monoclinic HfO2, space group P21/c, clamped to the polar phase's (011) plane at -1% biaxial strain, in its own lowest orientation / DFT-r2SCAN (remark: not checked against measurements) / energy referenced to the polar Pca21 film -4.7 meV per formula unit
orthorhombic Hf0.5Zr0.5O2 (space group Pbca, antipolar), clamped to the polar phase's (001) plane at +3% biaxial strain, in its own lowest orientation, one quasi-random Hf16Zr16O64 cell / r2SCAN+rVV10 (remark: not checked against measurements) / energy referenced to the polar Pca21 film -26.2 meV per formula unit
vacancy-compensated Ca-doped HfO2 in the antipolar Pbca structure, 3.12% Ca on cation sites, 1.56% V_O on O sites, clamped to the polar phase's (001) plane at -1% biaxial strain, in its own lowest orientation, one quasi-random Hf31CaO63 cell / r2SCAN+rVV10 (remark: not checked against measurements) / energy referenced to the polar Pca21 film -23.0 meV per formula unit
polar Pca2₁ phase of HfO2 with 6.25 cat.% Al and compensating vacancies on 1.56% of O sites, clamped to the polar phase's (111) plane at 0% biaxial strain, in its own lowest orientation, one quasi-random Hf30Al2O63 cell / HSE06 on r2SCAN+rVV10 geometries (remark: not checked against measurements) / energy referenced to the polar Pca21 film 0.0 meV per formula unit